Computed values

formula  symmetry  system  functional  remark  formation energy [eV/atom]
rhombohedral NaLiClI  R3m, No. 160  -  PW91  doubtful: it includes the strain energy of another functional's geometry  -1.58
cubic perovskite barium metagermanate  -  -  PBEsol  -  -2.22
orthorhombic SnMoNi6  Pmm2, No. 25  1 + 1 superlattice  r2SCAN  -  -0.06
orthorhombic SnPbSi4Ge6  Pmm2, No. 25  1 + 1 superlattice  LDA  -  0.08
orthorhombic CsSnIClBr  Pmmm, No. 47  1 + 1 superlattice  PET-OMat-S (machine-learned potential)  -  -1.35
orthorhombic Cd2Zn2S3Te  Pmm2, No. 25  -  PET-MAD-S 1.6+D3(BJ) (machine-learned potential)  -  -0.81
WMoS4  P-6m2  -  LDA  -  -1.08
Hf2GeSiS2  P-4m2  -  PBEsol  -  -1.21